DFT results

formula, space group, system, theory, result
In₄Ga₂TeSe₅, "Cm, #8", -, r2SCAN+D3(BJ), cell parameter a 16.98 Å; b lattice parameter 3.980 Å; c-axis length 12.49 Å; density ρ 5.380 g/cm3; average nearest-neighbor distance ⟨dNN⟩ 2.583 Å; conventional unit-cell parameter β 124.9 degrees
CuPt-ordered In₀.₅Ga₀.₅Sb, "R3m, #160", under -1.5% of biaxial strain in the (0001) plane ({111} on the underlying cubic axes), DFT-PBEsol, cell parameter a 4.400 Å; c-axis length 22.13 Å
CsCl-type IrAl, -, "Zn_Al, 1 in 16", DFT-r2SCAN, cell parameter a 2.994 Å; mean distance between the dopant and its 8 nearest neighbours 2.619 Å; relative variation of the volume per atom -0.066 %
ordered GaP₀.₅Sb₀.₅, "R3m, #160", -, DFT-PBEsol, cell parameter a 4.091 Å; c-axis length 40.09 Å
CdGeI₄, "Pm, #6", -, PBE+D3(BJ), cell parameter a 7.296 Å; b lattice parameter 4.235 Å; c-axis length 20.59 Å; density ρ 5.422 g/cm3; average nearest-neighbor distance ⟨dNN⟩ 3.001 Å; conventional unit-cell parameter β 90.08 degrees
InAlPSb, Cm, "Hg substituting for In, under +2.25% of biaxial strain in the (11-20) plane (on the ordered crystal's own axes), 25% Hg", DFT-PBEsol, cell parameter a 7.523 Å; b lattice parameter 4.122 Å; c-axis length 7.124 Å; mean distance between the dopant and its 4 nearest neighbours 2.631 Å; relative variation of the volume per atom -1.537 %
Ti-Au compound TiAu₄, "C2/m, #12", "Mn_Ti, 1 in 6", DFT-PBE, cell parameter a 9.290 Å; b lattice parameter 4.018 Å; c-axis length 6.569 Å; mean distance between the dopant and its 12 nearest neighbours 2.898 Å; relative variation of the volume per atom -0.084 %
ordered Hf₀.₂₅Zr₀.₇₅N, "P1̄, #2", "Se_N (site 5 of 5), 1 in 16", DFT-PBEsol, cell parameter a 3.249 Å; b lattice parameter 7.276 Å; c-axis length 8.609 Å; mean distance between the dopant and its 6 nearest neighbours 2.518 Å; relative variation of the volume per atom 4.049 %